Calculations on an interstitial Ta atom (Taᵢ) in c-BP (defect charge of +1) with HSE (remark: from a small supercell, whose images affect the defect strongly) yield a distance from Ta to P (the 4th to 6th nearest P) of 2.50 Å and a stretching force constant between Ta and P (the 4th to 6th nearest P) of 10.0 eV/Å².